Simulation summary

crystal & system & method & remark & result \\
\hline
a-InGaZnO (In:Ga:Zn = 1:3:2) & In atom (bonded to 6 O; 3.13 Å from the defect) at interstitial H (charge +1; as a hydroxyl; nearest metals Ga at 2.4 Å, Zn at 2.6 Å, In at 2.6 Å, Ga at 2.7 Å and Zn at 2.9 Å) & r2SCAN & such values missed their lab check, which had only other elements; a learned potential made the glass & quadrupole coupling C_Q of ¹¹⁵In -134 MHz; field-gradient asymmetry η 0.61 \\
a-InGaZnO4 cooled at a rate of 3 × 10¹² K/s & In atom (bonded to 6 O at 2.17 to 2.45 Å), pristine structure from quench run 8 & LAK on r²SCAN geometries & such values missed their lab check, which had only other elements; a learned potential made the glass & quadrupole coupling C_Q of ¹¹⁵In -129 MHz \\
a-InGaZnO (In:Ga:Zn = 3:1:2) & In atom (bonded to 5 O; 3.64 Å from the defect) at interstitial H (charge -1; as H on metal; nearest metals Zn at 1.8 Å, In at 1.8 Å, Ga at 2.3 Å, Zn at 2.6 Å and In at 3.5 Å) & r2SCAN & such values missed their lab check, which had only other elements; a learned potential made the glass; usually not the lowest form at this charge & quadrupole coupling C_Q of ¹¹⁵In -281 MHz; field-gradient asymmetry η 0.66 \\
amorphous In-Ga oxide (In:Ga = 3:1) & In atom (bonded to 6 O; 3.50 Å from the defect) (the higher in coupling of 2 such) at an O vacancy holding two H (charge +2; as one H on metal and a hydroxyl; the missing O was bonded to 1 In and 2 Ga; nearest metals Ga at 1.7 Å, Ga at 2.2 Å, In at 2.4 Å, In at 3.2 Å and Ga at 3.4 Å) & r2SCAN & such values missed their lab check, which had only other elements; a learned potential made the glass; includes a lasting rearrangement of the glass & quadrupole coupling C_Q of ¹¹⁵In 243 MHz; field-gradient asymmetry η 0.88 \\
amorphous In2O3 & In atom (bonded to 6 O; 3.74 Å from the defect) at interstitial H (charge -1; as H on metal; nearest metals In at 1.9 Å, In at 2.0 Å, In at 2.8 Å, In at 2.8 Å and In at 3.3 Å) & HSE06 on r²SCAN geometries & such values missed their lab check, which had only other elements; a learned potential made the glass; usually not the lowest form at this charge; the sign means little, as η is near 1 & quadrupole coupling C_Q of ¹¹⁵In -271 MHz \\
a-InZnO (In:Zn = 1:1) & In atom (bonded to 5 O and 1 H; to 5 O without the defect; 1.96 Å from the defect) at interstitial H (charge -1; as H on metal; nearest metals In at 2.0 Å, In at 2.0 Å, Zn at 2.8 Å, In at 2.9 Å and In at 3.8 Å) & LAK on r²SCAN geometries & such values missed their lab check, which had only other elements; a learned potential made the glass; usually not the lowest form at this charge & quadrupole coupling C_Q of ¹¹⁵In 235 MHz \\
a-InGaZnO (In:Ga:Zn = 2:1:1) & In atom (bonded to 5 O; 3.93 Å from the defect) at an O vacancy (charge 0; the missing O was bonded to 1 In, 1 Ga and 1 Zn; nearest metals Ga at 1.5 Å, In at 1.9 Å, Zn at 2.5 Å, Ga at 3.4 Å and Zn at 3.5 Å) & HSE06 on r²SCAN geometries & such values missed their lab check, which had only other elements; a learned potential made the glass & quadrupole coupling C_Q of ¹¹⁵In -360 MHz \\
a-InGaZnO (In:Ga:Zn = 3:1:1) & In atom (bonded to 6 O at 2.07 to 2.29 Å), pristine structure from quench run 1 & HSE06 on r²SCAN geometries & such values missed their lab check, which had only other elements; a learned potential made the glass & quadrupole coupling C_Q of ¹¹⁵In 146 MHz \\